First-principles data

InCu7O4 (C2/m, monoclinic), nitrogen incorporated on the oxygen sublattice (NO) (3-fold site), x_N = 12.5% by PBEsol -> calculated gap between filled and empty levels 0.000 eV
LaSbO4 (C2/c, monoclinic) by rSCAN -> mean electron mass 0.46 m_e
EuIrSn2 (Cmcm, orthorhombic), (010) surface, film 16.5 angstroms in thickness by PBEsol -> density of states within about 0.2 eV of the Fermi level 1.445 states/eV per atom, spin polarisation near the Fermi level 70.85 %, largest spin moment on one atom 6.831 μB
ScInAl (P-6m2, hexagonal), (11-20) surface, film 11.6 angstroms in thickness by PBEsol -> density of states within about 0.2 eV of the Fermi level 0.579 states/eV per atom
NbRhNi (Amm2, orthorhombic) by HSEsol -> calculated band gap 0.00 eV
RhAg7 (Fm-3m, cubic), zinc incorporated on the silver sublattice (ZnAg) (next to 12 Ag), x_Zn = 3.57% by SOGGA -> density of states within about 0.4 eV of the Fermi level 0.429 states/eV per atom
Ga3NPAs (Imm2, orthorhombic), (100) surface, film 3.7 angstroms in thickness by HSE06 -> ionization energy 5.17 eV
Rb2ZnGe (Cmcm, orthorhombic) by r²SCAN -> energy of formation -0.18 eV/atom
Zn3Sn2O7 (Cmc21), neutral Sn vacancy, 48-atom cell by HISS -> calculated gap between filled and empty levels 2.103 eV, net spin moment of the cell 4 μB, largest spin moment on one atom 0.820 μB
Hf3TiN4 (P4/mmm, tetragonal), neutral hafnium vacancy (VHf) (site 2 of 2), supercell size: 32 atoms by HSE12s -> density of states within about 0.4 eV of the Fermi level 0.286 states/eV per atom
Pd6Ga6AlCd2 (R-3, rhombohedral) by MACE-MPA-0 (machine-learned potential) -> energy of formation -0.50 eV/atom
CoAsO4 (Imma), (110) surface, 6.0 Å film by HSE06 -> calculated band gap 3.60 eV
PtNi2 (C2/m, monoclinic) by PBEsol -> lattice constant a 8.089 Å, lattice constant b 3.661 Å, lattice constant c 5.142 Å
SnZnSe2 (Pmmn, orthorhombic), neutral antisite tin on the zinc sublattice (SnZn), 32-atom host supercell, chemical potentials taken from the elemental phases by LDA (remark: doubtful: it includes the strain energy of another functional's geometry) -> defect formation energy 0.79 eV
CsTiTe2 (C2/c, monoclinic), (001) surface, film 11.8 angstroms in thickness by r²SCAN+D3(BJ) -> largest spin moment on one atom 1.014 μB
TaMo3Se7Te (P3m1, trigonal), neutral molybdenum vacancy (VMo) (site 1 of 3), supercell size: 36 atoms by SG4 -> density of states within about 0.4 eV of the Fermi level 0.402 states/eV per atom